{"compound": "TiSb₃P", "space_group": "Pm", "system": "uniaxial [010] strain of +1%", "method": "DFT (r2SCAN)", "density of electronic states g(E) within roughly 0.2 eV on either side of the Fermi level [states/eV per atom]": 0.596, "strain energy [meV atom⁻¹]": 0.812, "tension-positive uniaxial stress [GPa]": 0.812}